Simulation summary

[PBEsol ΔSCF on HSE06 geometries] amorphous SiO2 on amorphous InGaZnO4 (model 2), added Al atom (bonded to 4 O at 1.74 to 1.84 Å; 6.5 Å into the amorphous InGaZnO4 from the other interface) at Al on Ga's site with added H (charge +1; 6.3 Å into the amorphous InGaZnO4 from the interface) in a stack (remark: atoms' shifts narrowly missed their lab check; one small model of the interface; includes a wider rearrangement of the stack): XPS binding energy of Al 2p from the valence-band edge of amorphous InGaZnO4, with single-line calibration to experiment = 72.35 eV
[PBEsol ΔSCF on r²SCAN geometries] Mo/a-Al2O3/Mo junction with (110)-oriented electrodes, Al atom (bonded to 5 O at 1.79 to 2.04 Å; 4.8 Å into the amorphous Al2O3 from the electrode's outer plane) in a stack (remark: atoms' shifts narrowly missed their lab check; one small model of the interface; the stack has a lower, rebuilt form; the oxide's binding energies are probably too high): Al 2p BE (vs. EF, calibrated to one measured line) = 75.18 eV